Computed values

According to revPBE0, SrCaFeH6 (F-43m) has a calculated minimum direct band gap of 4.712 eV.
At the HSE06 level, In2B3AsSb4 (R3m) shows a D(E) averaged from about 0.2 eV below to about 0.2 eV above EF of 0.117 states/eV per atom.
At the PBEsol level, CuCdGaS3 (Cm) shows a calculated band gap of 0.2 eV.
At the MACE-MPA-0 (machine-learned potential) level, sodium orthotantalate (Na3TaO4) (I-42m) shows a K0 of 43 GPa.
At the r2SCAN+D4 level, cadmium monoxide (CdO) (Fm-3m) (ε_biax = +1.6% in the (001) plane) shows a D(E) averaged from about 0.2 eV below to about 0.2 eV above EF of 0.057 states/eV per atom.
According to MACE-MPA-0 (machine-learned potential), Cu3InSe6 (Cmmm) has a K0 of 60 GPa.
According to PET-MAD-S 1.6 (machine-learned potential), IrGa (R-3m) has a total-energy difference E − E_Pnma of -41.07 meV atom⁻¹.
At the SevenNet-l3i5 (machine-learned potential) level, Fe6GaSi (P-6m2) (remark: without LO-TO splitting) shows a maximum zone-center phonon frequency (no LO-TO splitting) of 308 cm⁻¹.
According to r²SCAN, Ca3MgFe2O9 (P-3m1) has a V/N of 11 Å3/atom.
According to r²SCAN, Ba2BiPO2Te3 (Cm) has a reciprocal of the direction-averaged inverse hole effective mass of 0.306 m₀.
According to GW (G₀W₀@r2SCAN), In7GaSe4S4 (P3m1) has a calculated minimum direct band gap of 1.566 eV.
At the HSE06 level, Pt5S (C2/m) shows a V/N of 15 Å3/atom.
At the SevenNet-l3i5 (machine-learned potential) level, Ti5In2Sn (I4/mmm) shows a frequency of the lowest Γ-point optical mode (negative values denote imaginary frequencies) of 82.19 cm⁻¹.
According to PBEsol, BaSr2CaSn2Ti2O12 (R3m) has a V/N of 13 Å3/atom.
At the LDA level, SrCd3Ga2 (P6/mmm) shows a formation enthalpy of -0.2 eV per atom.
According to CHGNet 0.3.0 (machine-learned potential), Li2BaCd2Ge2 (R-3m) (ε_[1-100] = -1%, uniaxial) has a V/N of 24 Å3/atom.